## rhombohedral Mg2Pb3S5 [No. 166]
PBEsol results
volume: 22 Å³/atom

## tetragonal CdSiN2 [No. 122], under an applied pressure of 5 GPa
PET-OMat-S (machine-learned potential) results
volume: 12 Å³/atom

## Mg4TaNbN6 [Cm], at 7.5 GPa
SCAN+rVV10 results
volume: 12 Å³/atom

## Rh5Ni [P4/mmm], -2% uniaxial strain along [001]
MACE-MPA-0 (machine-learned potential) results
volume: 14 Å³/atom